First-principles data

NiSi2 (Fm-3m), slip by 1/2[1-10] on (111), between atomic planes 1.55 Å apart, under 3% compressive strain along the plane's normal, counting the work against that constant stress by r2SCAN (remark: not checked against measurements) => γ_usf, relaxed parallel as well as perpendicular to the slip plane 1101 mJ/m², position of the unstable stacking fault as a fraction of the slip vector (normal and lateral relaxation) 0.68
gaseous TaO2⁻, singlet, anion of: tantalum dioxide by ωB97X-D3(BJ) => distance between the central Ta atom and a coordinating O atom 1.748 angstrom, angle between two Ta–O bonds 110 degrees
threefold-coordinated Si atom (Si_2O≡Si•) near the interface of La-doped HfO2/SiO2 on Si(001), bottom interface Si(001)/SiO2, no. 4, 0.4 Å on the Si side by HSE06 (remark: one site in one model; this method failed its lab check) => trap energy ET − EV for the +1/0 transition, referenced to the Si valence band 0.26 eV, trap energy ET − EV for the 0/-1 transition, referenced to the Si valence band 1.13 eV
polar orthorhombic (Pca21) Hf0.5Zr0.5O2 with La on 6.25% of the cation sites and compensating vacancies on 1.56% of the O sites, stress-free, one quasi-random Hf15Zr15La2O63 cell, uniform polarization reversal with the polar and spacer layers swapping roles by LDA (remark: the same calculation in r2SCAN+rVV10 missed its lab check; real films switch at far lower fields) => forward intrinsic coercive field (maximum-slope estimate from the switching path) 10.4 MV/cm, intrinsic coercive field for backward switching, from the steepest slope of the energy path 3.9 MV/cm